{"compound": "V_S–F complex near the a-HfO2/1L-MoS2 interface", "system": "1.5 Å from interface 1, on the MoS2 monolayer side", "method": "HSE06+D3(BJ)", "remark": "one site in one model; this method missed its lab check", "Fermi level at the +1/0 charge-state crossover, relative to the monolayer MoS2 VBM [eV]": 1.28, "Fermi level at the 0/-1 charge-state crossover, relative to the monolayer MoS2 VBM [eV]": 2.02}